Simulation summary

| Crystal | System | Functional | Remark | Result |
|---|---|---|---|---|
| a Si dangling bond (backed by two O and one Si) near the interface of SiO2 on Si(001) (model 2) | 0.9 Å into the amorphous SiO2 from interface 1, total charge 0, reaction: Si-F + H2O → Si-OH + HF | r²SCAN+rVV10 | one path at one site in one model; not checked against measurements | energy of the initial state relative to the neutral passivated site alone and H2O in the gas -0.44 eV; energy of the transition state relative to the neutral passivated site alone and H2O in the gas 0.85 eV |
| Si dangling bond back-bonded to two Si and one O near the HfO2/Si(001) interface | 0.6 Å into the Si from interface 2, the lower (001) face of Si against HfO2, total charge 0, reaction: among the atoms of Si-F + H2O, a step that breaks Si-F, Hf-O, O-Hf, Hf-O and O-H and forms Si-O, O-Hf, O-H, Hf-F and Hf-O | DFT-r2SCAN | one path at one site in one model; an end point may not be fully relaxed; not checked against measurements | energy of the initial state relative to the neutral passivated site alone and H2O in the gas -1.05 eV |
| As dangling bond (back-bonded to two Ga and one In) near the Al2O3/In0.5Ga0.5As(110) interface | 1.1 Å into the In0.5Ga0.5As from interface 2, the lower (110) face of In0.5Ga0.5As against Al2O3, total charge 0, reaction: As-H + H2O → As-OH + H2 | RPBE | one path at one site in one model; an end point may not be fully relaxed; the path dips below its start; not checked against measurements | energy of the initial state relative to the neutral passivated site alone and H2O in the gas 0.60 eV |
| SiO2 layer on Si0.75Ge0.25(110) strained to match silicon in-plane | Si dangling bond (backed by three Si, a centre of the Pb family) near the interface, 0.7 Å into the Si0.75Ge0.25 from interface 2, total charge 0, reaction: Si-H + H2O → Si-OH + H2 | DFT-r2SCAN | one path at one site in one model; the bonds that change differ from those named; the reactants have a lower arrangement; not checked against measurements | energy of the initial state relative to the neutral passivated site alone and H2O in the gas 0.49 eV |
| a C dangling bond (backed by three Si) near the interface of SiO2 on the polar faces of 4H-SiC | 0.8 Å into the 4H-SiC from interface 2, the C face, (000-1), of 4H-SiC against SiO2, total charge 0, reaction: C-H + H2O → C-OH + H2 | RPBE | one path at one site in one model; not checked against measurements | energy of the initial state relative to the neutral passivated site alone and H2O in the gas 0.20 eV; energy of the transition state relative to the neutral passivated site alone and H2O in the gas 6.39 eV; energy of the final state relative to the neutral passivated site alone and H2O in the gas 2.59 eV |
| a Ge dangling bond (backed by three O) near the interface of GeO2 on Ge(001) | 3.7 Å into the amorphous GeO2 from interface 2, total charge 0, reaction: Ge-Cl + H2O → Ge-OH + HCl | RPBE | one path at one site in one model; an end point may not be fully relaxed; not checked against measurements | energy of the initial state relative to the neutral passivated site alone and H2O in the gas 0.58 eV; energy of the transition state relative to the neutral passivated site alone and H2O in the gas 1.15 eV; energy of the final state relative to the neutral passivated site alone and H2O in the gas -0.05 eV |